DFT results

1. rhombohedral Sr3InRhO6 in R-3c, No. 167, at T = 600 K: r2SCAN lattice thermal conductivity (a) 2.4 W/(m K), lattice thermal conductivity (b) 2.4 W/(m K), lattice thermal conductivity (c) 4.0 W/(m K)
2. monoclinic La3CuO6 in P2/m, No. 10, at T = 600 K: r2SCAN lattice thermal conductivity 3.1 W/(m K), isotopically pure lattice thermal conductivity 3.1 W/(m K), lattice thermal conductivity in 100 nm grains 2.5 W/(m K), lattice thermal diffusivity 1.2 mm²/s, isochoric heat capacity 2.65 MJ/(m³ K), heat capacity weighted anharmonic linewidth percent of frequency 4.7
3. monoclinic BaCaVO(PO4)2 in P21/c, No. 14, at T = 600 K: r2SCAN+U lattice thermal conductivity 1.1 W/(m K), isotopically pure lattice thermal conductivity 1.1 W/(m K), lattice thermal conductivity in 100 nm grains 1.0 W/(m K), lattice thermal diffusivity 0.38 mm²/s, isochoric heat capacity 2.78 MJ/(m³ K), heat capacity weighted anharmonic linewidth percent of frequency 5.9
4. ScAlO3 in P21/m, at 600 K: r2SCAN lattice thermal conductivity 13 W/(m K), isotopically pure lattice thermal conductivity 13 W/(m K), lattice thermal conductivity in 100 nm grains 8.7 W/(m K), lattice thermal diffusivity 4.1 mm²/s, isochoric heat capacity 3.15 MJ/(m³ K), heat capacity weighted anharmonic linewidth percent of frequency 2.5
5. tetragonal manganese gallate in I-4, No. 82, at T = 600 K: r2SCAN+U lattice thermal conductivity 6.6 W/(m K), isotopically pure lattice thermal conductivity 6.6 W/(m K), lattice thermal conductivity in 100 nm grains 4.6 W/(m K), lattice thermal diffusivity 2.4 mm²/s, isochoric heat capacity 2.81 MJ/(m³ K), heat capacity weighted anharmonic linewidth percent of frequency 2.4
6. orthorhombic Zn2SiO5 in Imm2, No. 44, at T = 600 K: r2SCAN lattice thermal conductivity (a) 1.8 W/(m K), lattice thermal conductivity (b) 2.0 W/(m K), lattice thermal conductivity (c) 1.9 W/(m K)
7. tetragonal Ba2HfSe2S2 in I4/mmm, No. 139, at T = 300 K: r2SCAN+rVV10 lattice thermal conductivity (a) 2.7 W/(m K), lattice thermal conductivity (b) 2.7 W/(m K), lattice thermal conductivity (c) 1.4 W/(m K)
8. tetragonal Ba2RhO3F in P4/nmm, No. 129, at T = 300 K: r2SCAN lattice thermal conductivity (a) 4.0 W/(m K), lattice thermal conductivity (b) 4.0 W/(m K), lattice thermal conductivity (c) 1.2 W/(m K)